Computed values

a Si dangling bond (backed by three Si) near the interface of SiO2 on Si(001), 0.8 Å into the Si from interface 2 | HSE06 hybrid DFT (remark: one site in one model; this method failed its lab check) | vertical transition level relative to the Si valence band maximum, q = 0 → -1: 1.11 eV | E(q = -1, geometry of q = 0) − E(q = -1, relaxed geometry): 0.29 eV | vertical transition level relative to the Si valence band maximum, q = -1 → 0: 0.46 eV | E(q = 0, geometry of q = -1) − E(q = 0, relaxed geometry): 0.36 eV | ΔQ between the relaxed geometries of charge states 0 and -1: 2.5 amu^½ Å
interstitial H atom near the interface of a Si4O5N2 layer on Si(001), 2.5 Å into the Si from interface 2, bonded to 2 Si at charge +1, bonded to 1 Si at charge -1 | HSE06 hybrid DFT (remark: one site in one model; a metastable level; its depth differs with its charge; this method missed its lab check; includes rebonding) | vertical transition level relative to the Si valence band maximum, q = -1 → 0: 0.37 eV | E(q = 0, geometry of q = -1) − E(q = 0, relaxed geometry): 0.27 eV | ΔQ between the relaxed geometries of charge states 0 and -1: 6.1 amu^½ Å